Task: estimate the r²SCAN result for kesterite-type MgCu2SnSe4 (remark: doubtful: the gap is so narrow that the bands may be inverted).
Answer: directionally averaged hole effective mass (harmonic mean) 0.222 m0

Q: What does r²SCAN give for tetragonal AgBiS2 (#99)?
A: The ΔE_f is -0.25 eV atom⁻¹.
Experiment gives AgBiS2 (phase not stated) a formation enthalpy of -118.6 kJ/mol (298 K, EMF).

Q: What does EAM (force field) give for orthorhombic Co2PtNi (#51) (at 8 gigapascals)?
A: The average volume per atom is 11.3 Å^3/atom.

Q: What does PBEsol+D3(BJ) give for monoclinic ordered Mg0.25Hg0.25Zn0.25Cd0.25S (#8)?
A: The effective mass of electrons is 0.13 m0.

Q: What does PET-OMat-S (machine-learned potential) give for RuNiPd4 (Amm2)?
A: The shear modulus (VRH average) is 55.14 GPa, the aggregate Young's modulus Y (VRH) is 149.9 GPa, the VRH Poisson's ratio is 0.359, the longitudinal wave speed c_L in a polycrystal is 4.720 km/s, the speed of sound (shear waves, polycrystal) is 2.212 km/s and the Debye temperature (elastic) is 304.9 K.

Task: estimate the BEEF-vdW result for rhombohedral AuCu2Sn4 (#166).
Answer: mean density of states in a window of roughly ±0.2 eV centred on E_F 0.404 states/eV per atom

Task: estimate the PBEsol+D3(BJ) result for trigonal Hg2CdTe3 (#164).
Answer: ΔE_f -0.11 eV atom⁻¹

Task: estimate the SevenNet-l3i5 (machine-learned potential) result for orthorhombic Pt2Pd3Ni3 (#47).
Answer: ΔE_f -0.03 eV atom⁻¹